Calculated properties

r2SCAN+rVV10 gives a bilayer of ZrSSe (S-Zr-Se from the bottom) on ZrSe2 in AbC AbC stacking (sites lettered from the bottom, anions in capitals, strained to a common lattice) (remark: not checked against measurements) an energy of the valence band top at the Gamma point measured from the vacuum level above of -5.989 eV, a VBM weight on layer 1 from the bottom of 99 %, a VBM weight on layer 2 from the bottom of 1 %, a conduction band edge at M with respect to the vacuum level above the slab of -5.276 eV, a contribution of layer 1 from the bottom to the conduction band minimum of 78 % and a contribution of layer 2 from the bottom to the conduction band minimum of 22 %.

CCSD(T)//ωB97X-D3(BJ) predicts that gas-phase abstraction from Sn(CH3)4 by atomic chlorine to form Sn(CH2)(CH3)3 and HCl has a ΔHr(T = 298 K) of -0.1 kJ mol⁻¹.

HSE06 gives an oxygen-on-nitrogen antisite adjacent to a carbon-on-nitrogen substitution (ON–CN) in disilicon dinitride oxide (space group #36) (charge +1, spin 1/2, about C1 symmetry, nucleus: Si with 2 O at 1.59 to 1.78 Å, 1 N at 1.69 Å and 1 C at 1.79 Å, 1.79 Å from the atom with the most spin) (remark: the isotropic part lacks core polarization) a Si-29 contact hyperfine constant of 45.0 MHz and a ²⁹Si anisotropic hyperfine parameter b (with A∥ = a + 2b) of -1.44 MHz.

harmonic transition-state theory on RPBE//rev-vdW-DF2 gives decomposition of Al(CH3)I2* to AlI2* + CH3* on D0₂₃-structured (I4/mmm) ZrAl3(110) with Al termination a log10(k1/s⁻¹), forward step, T = 200 °C of 12.0, a log10(k1/s⁻¹), forward step, T = 300 °C of 12.1, a log10(k1/s⁻¹), forward step, T = 400 °C of 12.2, a common logarithm of the rate constant of the back reaction in s⁻¹ per site, at 300 °C and unit coverages of 10.0 and a log10 of the reaction probability per gas-surface collision at 300 °C of 0.0.

r2SCAN on r2SCAN+rVV10 geometries predicts that a surface Mo atom (bonded to O, H and 10 Mo; 1.2 Å below the adsorbate-free surface's top heavy atom; one of 2 alike) beside reacted SiH2(NHtBu)2 (split into C8H21N2Si (on O) and H (on Mo)) on Mo(110), with half a layer of O in threefold hollows (2×1) (coverage 0.55 per nm²) (remark: other products may be lower) has a ground-state QTAIM charge of Mo of 0.46 e and a Bader atomic charge q(Mo) in the core-hole final state, hole charge counted of 0.01 e.

HSE06 on r2SCAN geometries gives a single Pd atom inserted into an amorphous SiCN:H network with 39 at.% H (cell average, taking the minimum-energy configuration from each cell) (remark: not checked against measurements; the glass is a bond-switching model) a (+2/0) transition level above the valence band of 0.89 eV and a (0/-1) acceptor level above the valence band of 3.84 eV.

HISS gives a scandium-on-silicon substitution adjacent to a scandium-on-silicon substitution (ScSi–ScSi) in 4H-silicon carbide (Si_k–Si_k site pair, M(q = 0) = 0 μ_B, M(q = -1) = 1 μ_B, with the q = -1 state metastable) (remark: the spin is unsure; may be a broken-symmetry spin state) a ΔQ (0/-1) of 1.10 amu^½ Å and a largest single-atom relaxation between charge states 0 and -1 of 0.13 Å.

PBEsol on HSE06 geometries predicts that a silicon-on-aluminum substitution adjacent to a carbon-on-nitrogen substitution (SiAl–CN) in wurtzite aluminum nitride (space group #186) (charge +1, spin 1/2, about Cs symmetry, nucleus: Al with 4 N at 1.88 to 1.94 Å, 2.95 Å from the atom with the most spin) has a Voronoi spin population of the atom of 0.001 electrons.

RPBE//r2SCAN+rVV10 gives the reaction O-H* + O-Zr(NMe2)3* → (O)2Zr(NMe2)2* + HNMe2 (later ligand exchange; following O-H* + Zr(NMe2)4 → O-Zr(NMe2)3* + HNMe2; the grafted Zr is bonded to two O of the surface) on hydroxylated monoclinic HfO2(-111) with 2.3 terminal and 2.3 bridging OH/nm² (A = 1.31 nm² per surface cell) (remark: r2SCAN+rVV10 missed its lab check on barriers; other bonds change too) a reverse barrier height with respect to the products in their adsorbed state of 1.18 eV.

rev-vdW-DF2 gives the band of the Zr-O stretch of O bonded to Mo and Zr (mixed with the antisymmetric Zr-O stretch of O bonded to Mo and three Zr; Mo-O stretch of O bonded to Mo and three Zr; one mode per cell) at the reacting site after the step O-H* + MoO2Cl2 → O-MoO2Cl* + HCl on hydroxylated monoclinic ZrO2(-111), with 4.5 bridging OH per nm² (1.3 nm² cell) (remark: not checked against measurements; the product may have lower forms; less sure, as it couples to atoms that were held) an IR intensity per cell with the field normal to the surface of 12 km/mol.

rev-vdW-DF2 predicts that Ru(CH3NC(CH3)NCH2)(Me-amd) adsorbed on Al/Ru-terminated RuAl(110) (Me-amd: N,N'-dimethylacetamidinate) has a largest C-C bond length inside the adsorbate of 1.51 Å.

r2SCAN (VASP) gives Ga substituting for B at the (111) coherent twin boundary in boron phosphide (space group #216) (rotation-type twin, total supercell charge 0) a relaxation volume at a bulk-like site far from the fault plane of 14.6 Å3.

r2SCAN+rVV10//rev-vdW-DF2 gives the reaction Ta((CH3)3CN)(N(CH3)2)3(NH3)* → Ta((CH3)3CN)(HN(CH3)2)(N(CH3)2)2(NH2)* on N-terminated ε-TaN(10-11) (remark: the same calculation in rev-vdW-DF2 missed its lab check; a pose with a barely broken bond is lower; further bonds break past the saddle) an activation energy (Ea) relative to the adsorbed reactant state of 1.04 eV.

PBEsol on HSE06 geometries gives manganese at an interstitial site adjacent to gallium on a lattice site (Mn_{i}–Ga_{Si}) in diamond cubic silicon (charge +1, spin 5/2, about C3v symmetry, nucleus: Si with 4 Si at 2.36 to 2.42 Å and 1 Mn at 2.82 Å, 2.82 Å from the atom with the most spin, mean of 3 alike) a Voronoi spin population of the atom of 0.047 electrons.

DD-PBE0 on HSE06 geometries gives Cd on Ti's site in tetragonal SrTiO3 (space group I4/mcm) (charge -1, spin 1/2, about C1 symmetry, nucleus: O with 2 Ti at 1.89 to 2.06 Å and 2 Sr at 2.72 to 2.74 Å, 2.69 Å from the atom with the most spin) (remark: this charge is never the stable one; some of the distortion may be the host's own; the sign means little, as η is near 1) a ¹⁷O NQCC of 1.10 MHz.

ωB97X-D3(BJ) predicts that the transition state for formation of GeH3SiCl3 and SiHCl3 from GeH4 and Si2Cl6 by homogeneous vapor-phase silylation (singlet PES) has an incipient Si–H bond distance of 1.53 Å and a Mayer bond order of the developing silicon–hydrogen bond of 0.62.

LAK on r2SCAN geometries gives a Ga atom (bonded to 4 O; 3.74 Å from the defect) at an O vacancy (charge +2; the missing O was bonded to 2 In and 1 Zn; nearest metals Zn at 2.3 Å, In at 2.3 Å, In at 2.8 Å, In at 3.1 Å and In at 3.2 Å) in a-In–Ga–Zn–O with cation ratio In:Ga:Zn = 2:1:3 (remark: such values missed their lab check; a learned potential made the glass) a gallium-71 quadrupolar coupling C_Q of -13.5 MHz.

HSE06 gives a tungsten-on-indium substitution adjacent to a nitrogen-on-oxygen substitution (WIn–NO) in IGZO (space group #10) (Ga and Zn ordered in rows, charge +1, spin 1/2, on the In site with 6 O at a mean 2.19 Å and the O site with 1 Ga and 3 In at a mean 2.15 Å, about Cs symmetry, nucleus: W with 1 N at 1.80 Å and 5 O at 2.02 to 2.33 Å, part of the defect and with the most spin) (remark: transition-metal guests' couplings missed their lab check; sensitive to the k-mesh; rough, as it's sensitive to the k-mesh; the orbital term is left out, and may be large; the isotropic part lacks core polarization; in a test radical the isotropic part was over 25% off the all-electron value) an axial hyperfine parameter b for ¹⁸³W (with A∥ = a + 2b) of -33.0 MHz.

LC-ωPBE-D3(BJ)/SMD//B3LYP-D4 gives the aqueous cleavage of the Si-O bond of Si(OH)-O at a bridgehead of the cage Si(OSiH2O)3SiH (a cluster model of SiO2) by water (helped by H3PO4) (associative pathway, 3 additional explicit waters, etchant concentration 1 mol/L) (remark: this method missed its lab check) a relative Gibbs energy of the pre-reactive complex (25 °C, separated reactants as zero) of 22.4 kJ mol⁻¹, an activation free energy ΔG‡ from the isolated reactants to TS1 at 25 °C (H transfer with formation of the Si-O bond) of 80.8 kJ mol⁻¹, a ΔG of the adduct intermediate with respect to the separate reactants at 25 °C of 83.2 kJ mol⁻¹, a G_rel of transition state 2 (H transfer and Si–O bond rupture, 25 °C, zero at the isolated reactants) of 83.0 kJ mol⁻¹ and a Gibbs free energy of the product complex relative to the separated reactants at 25 °C of 25.5 kJ mol⁻¹.

binary-encounter-Bethe (BEB) theory on Hartree-Fock orbitals with an ωB97M-V threshold gives gaseous AsH(NEt2)2 (name: bis(diethylamino)arsine) (remark: not checked against measurements) an electron impact energy at maximum σ_ion of 74 eV.

r2SCAN+rVV10 predicts that the reaction Mg-O-H* + AlMe3 → Mg-O-AlMe2* + CH4 (next cycle's ligand exchange; following O-H* + MgCp2 → O-Mg(C5H5)* + CpH and then O-Mg(C5H5)* + H2O → O-Mg(OH)* + CpH; the grafted Mg is bonded to two O and one OH of the surface) on α-cristobalite SiO2(101) with 4.9 single silanols per nm² (1.63 nm² cell) (remark: the reference surface relaxed to a lower form; the starting fragment isn't quite the equation's; the surface rearranged as it relaxed) has a saddle-point distance R(H···C) of the bond formed in the reaction of 1.44 Å, a saddle-point distance R(Al···O) of the bond formed in the reaction of 1.79 Å, a TS bond length of the scissile O-H bond of 1.24 Å, a TS bond length of the scissile Al-C bond of 2.14 Å and a transition-state ν_imag (lower bound) of 1294 1/cm.

r2SCAN+rVV10 gives the reaction Te-O + H2O → Te-OH + H-O of one molecule with one Te-O bond in a-TeO2 (product state for one 2.13 Å Te–O bond chosen for a low-energy transition state, attacked Te bonded to 4 O, leaving O bonded to 2 Te with a bond angle of 112°) (remark: a learned potential made the glass) an attacked-Te Bader charge of 2.39 e, an AIM charge on the departing oxygen atom of -1.21 e, a Bader effective charge of the O atom originating from the molecule of -1.20 e and a Bader charge q(H) of the transferred atom of 0.64 e.

r2SCAN+rVV10 predicts that the reaction SiCl3* → SiCl2* + Cl* (further dissociation; following Si2Cl6 → SiCl3* + SiCl3*; the grafted Si is bonded to one O of the surface; SiCl3 = trichlorosilyl) on clean (0001) surface of the α polymorph of Al2O3 (A = 1.37 nm² per surface cell) (remark: not checked against measurements) has an activation barrier relative to the start of the reaction pathway of 0.10 eV and a reverse barrier of 0.01 eV.

r2SCAN+rVV10 predicts that Zr-substituted perovskite PbTiO3 (2 Zr on Ti sites per 8 formula units) (one special quasirandom structure relaxed to zero stress, space group P4mm, pseudocubic a ≤ b ≤ c) (remark: not checked against measurements; functionals give different forms of the perovskite cell) has a unit-cell edge length a of 3.932 Å, a b of 3.932 Å, a c of 4.257 Å, a V_cell/Z of 65.83 Å3 and a mean bridging-anion bond angle between neighbouring octahedra of 165.7 deg.

PBE0-D3(BJ)//ωB97X-D3(BJ) gives the gas-phase ion-pair formation e⁻ + GaCl2(hmds) → GaCl(hmds)⁺ + Cl⁻ + e⁻ (hmds: bis(trimethylsilyl)amido) (remark: not checked against measurements) a thermochemical threshold Eth(0 K) of 7.19 eV.

r2SCAN + transition-state theory predicts that interstitial hydrogen in amorphous indium tungsten zinc oxide (In:W:Zn = 3:1:2) (155-atom cell, configuration 1) (remark: a learned potential made the glass; not checked against measurements) has a kinetic isotope effect for diffusion, DH/DD, at 100 °C of 1.6, a kinetic isotope effect for diffusion, DH/DD, at 200 °C of 1.6, a kinetic isotope effect for diffusion, DH/DD, at 300 °C of 1.6 and a kinetic isotope effect for diffusion, DH/DD, at 400 °C of 1.7.

HISS predicts that a Ga DB (N_3 back-bonds) with added Cl, SiO2 on polar Al0.25Ga0.75N, near-interface (depth 0.6 Å in Al0.25Ga0.75N from interface 1 between metal-polar (0001) Al0.25Ga0.75N and SiO2) (remark: one site in one model; the site was built around H, so may be tight; a lower structure may be missing; the passivant also bonds to other atoms; a nearby site is lower; a lower state of another sort isn't counted; not checked against measurements) has a chlorine binding energy (positive when bound, relative to the free atom) for a charge-conserving reaction at q = -1 of 3.27 eV.

rev-vdW-DF2 predicts that H absorbed interstitially just under the Al-terminated (001) surface of CuAl2 (θ phase) (1.4 H nm⁻², minimum-energy subsurface site no deeper than 2.15 Å) has a H local vibrational mode (LVM) frequency, lowest of three, host frozen of 715 1/cm, a ν_mid(H) (middle of 3 modes, fixed host) of 749 1/cm and a H local vibrational mode (LVM) frequency, highest of three, host frozen of 1356 1/cm.

transition-state theory with Eckart tunneling on PW6B95-D3(BJ)//ωB97X-D3(BJ) predicts that the gas-phase conversion of TaBr2F3 to TaBrF4 via protonolysis by HF with release of HBr (remark: the same calculation in ωB97M-V missed its lab check on rates; overstated, as the saddle lies below the reactants) has a log₁₀[k∞(100 °C)/(cm³ molec⁻¹ s⁻¹)] of -13.0, a log₁₀[k∞(200 °C)/(cm³ molec⁻¹ s⁻¹)] of -13.0, a log₁₀[k∞(300 °C)/(cm³ molec⁻¹ s⁻¹)] of -13.0 and a log₁₀[k∞(400 °C)/(cm³ molec⁻¹ s⁻¹)] of -13.0.

r2SCAN+rVV10 with HSE06 band edges predicts that fluorine at an interstitial site (F_{i}) in cadmoselite (cadmium selenide) (remark: a lower state may be missing; spin-orbit coupling matters here, and is left out) has a (+1/-1) transition level above the valence band of 0.24 eV and a (+1/-1) transition level below the conduction band of 1.34 eV.

LAK on r2SCAN geometries gives an H atom (neighbours Zn at 1.74 Å (which has 3 O), In at 1.85 Å (4 O); nearest O at 2.65 and 2.78 Å) at interstitial H (charge -1; as H on metal; nearest metals Zn at 1.7 Å, In at 1.9 Å, Zn at 2.8 Å, Zn at 3.0 Å and Zn at 3.4 Å) in amorphous In-Zn oxide (In:Zn = 2:1) (remark: such values missed their lab check, which had only other elements; a learned potential made the glass; usually not the lowest form at this charge; includes a lasting rearrangement of the glass) a ²H C_Q of 0.064 MHz and an electric field gradient asymmetry parameter of 0.26.

optB88-vdW//rev-vdW-DF2 gives Sc(N(CH3)2)3 adsorbed on Al/Sc-terminated Al3Sc(111) precovered with 3.4 CH3CH(CH2)CH3 per nm² (in-plane cell area 2.03 nm²) (remark: the same calculation in rev-vdW-DF2 missed its lab check on clean surfaces; it binds differently on the clean surface) an E_ads − E_ads(clean surface), positive if weaker of 1.85 eV.